Calculated properties

When a 0°-aligned WS2 bilayer undergoing interlayer slip from AbA-BcB to AbA-CaC stacking (under -4% biaxial strain, stacking listed bottom to top, anions in uppercase) is calculated with rev-vdW-DF2 (remark: not checked against measurements; this method probably binds layers somewhat too strongly), the interlayer binding energy is 23.08 meV/Å^2, the energy barrier to lateral sliding of the layers is 12.92 meV per unit cell and the energy barrier per unit area for interlayer sliding is 1.611 meV/Å^2.